First-principles data

Within rev-vdW-DF2//r2SCAN+rVV10, CH₂ on the 2×1 reconstructed Si(100) surface terminated by one Cl per dimer atom (coverage 0.85 per nm², reacted: its C on 2 Si, inserted into a surface bond, and in the surface 1 Si-Si bond opened) (remark: not checked against measurements; other products may be lower) is found to have an E_ads for reactive adsorption from the gas phase (negative if exothermic) of -4.84 eV.

Within ωB97M-V//r2SCAN+rVV10, XeF₂ adsorbed on hydroxylated monoclinic HfO₂(-111), with 2.3 terminal OH, 2.3 bridging OH and 2.3 H₂O per nm² (coverage 0.76 per nm², reacted: split into Xe (unbound) and 2 × F (on Hf), 2 Xe-F bonds opened) (remark: not checked against measurements; other products may be lower) is found to have an E_ads for reactive adsorption from the gas phase (negative if exothermic) of -3.09 eV.

Within HSE06-D3//r2SCAN+rVV10, AlMe2(OiPr) adsorbed on dried amorphous SiO2, with strained, exposed Si and 1.4 free OH per nm² (coverage 0.69 per nm², reacted: its Al on 1 O, its O on 1 Si, inserted into a surface bond, and in the surface 1 Si-O bond opened) (remark: the same calculation in r2SCAN+rVV10 missed its lab check; one small patch, and a learned potential made the glass; counts from the monomer, though the vapour can be largely dimers; the surface is metastable, as it has a lower form; other products may be lower) is found to have an E_ads for reactive adsorption from the gas phase (negative if exothermic) of -3.64 eV.